Computed values

Compound, Space group, experimental value, Theory, Remark, Formation energy per atom [eV/atom]
GeS2, P3221, GeS2 (phase not stated): formation enthalpy -125.4 kJ/mol (298 K), WC, doubtful: it includes the strain energy of another functional's geometry, -0.2
Bi2SiZn, #160, -, r²SCAN+SOC, doubtful: it includes the strain energy of another functional's geometry, 0.3
Hg3STe5Zn3, #156, -, DFT (LDA), doubtful: it includes the strain energy of another functional's geometry, -0.3
WTe2, Pmn21, "formation enthalpy -38 kJ/mol (single crystal, 298.15 K, fluorine combustion calorimetry)", DFT (LDA), doubtful: it includes the strain energy of another functional's geometry, -0.1
K3TaNbSbO9, Amm2, -, DFT-PBE, doubtful: it includes the strain energy of another functional's geometry, -2.2
GeO8Si2Sn, #5, -, SevenNet-l3i5 (machine-learned potential), -, -2.1
ZrGa2-type Al2Ti, -, -, DFT-r2SCAN, doubtful: it includes the strain energy of another functional's geometry, -0.5
PbSSe2Sn3Te, #47, -, PET-OMat-S (machine-learned potential), -, -0.4